crystal & symmetry & system & method & remark & weak-field ordinary Hall coefficient at 295 K [×10⁻¹⁰ m³/C] \\
\hline
NbBe$_2$ & Fd$\bar{3}$m & after r2SCAN structural relaxation & HSE06 + Boltzmann transport with a constant relaxation time & the same calculation in r2SCAN missed its lab check on Hall coefficients for a constant mean free path & 2.34 \\